First-principles data

formula & space group & system & method & remark & result & lab value \\
\hline
BaCu$_{2}$Te$_{2}$(010) surface & Pnma, orthorhombic & 8.8 Å thin film & DFT (PBEsol) & - & surface formation energy 0.5 J/m2 & - \\
Cs$_{2}$RbMnO$_{4}$(100) surface & Imm2, orthorhombic & 12.5 Å thin film & HSE06 hybrid DFT & - & mean nearest-neighbor separation 2.104 Å; film thickness measured between the outermost atomic centers 11.88 Å; minimum atomic pair distance r$_{min}$ 1.647 Å & - \\
Ni$_{2}$Zn$_{2}$Ge(10$\bar{1}$0) surface & P$\bar{3}$m1, trigonal & 3.4 Å thin film & HSE06 hybrid DFT & - & theoretical bandgap 0.0 eV & - \\
Nb4GaC2P & P-6m2 & (11-20) surface, 8.0 Å film & optB88-vdW & - & density of states within about 0.2 eV of the Fermi energy 0.660 states/eV per atom & - \\
HgSbAs & R3m, rhombohedral & - & DFT (PBEsol) & - & a 3.896 Å; unit-cell edge length c 17.87 Å; mass per unit volume 8.427 g/cc; mean nearest-neighbor separation 2.834 Å; minimum atomic pair distance r$_{min}$ 2.728 Å & - \\
Sr$_{2}$CuGe$_{2}$ & C2/m, monoclinic & - & DFT (PBEsol) & without LO-TO splitting & highest-frequency Γ mode without LO–TO splitting 231 cm-1 & - \\
Mg6IrZn & I4/mmm & Cu substituting for Zn, 1 in 9 & r2SCAN+rVV10+SOC & - & density of states within about 0.4 eV of the Fermi energy 0.300 states/eV per atom & - \\
AuAl & Pnma & - & OFR2 & doubtful: it includes the strain energy of another functional's geometry & formation energy per atom -0.4 eV atom⁻¹ & AuAl (phase not stated): formation enthalpy -18.5 kcal/mol (298 K) \\